First-principles data

Calculations on MnRhCoAl (space group F4̄3m, No. 216) with LDA yield a Hill-averaged Poisson ratio of 0.298, a polycrystalline longitudinal elastic wave velocity vl of 6.627 km/s, a transverse acoustic velocity vT in polycrystalline form of 3.551 km/s and an elastic-constant Debye temperature TD of 517.2 K.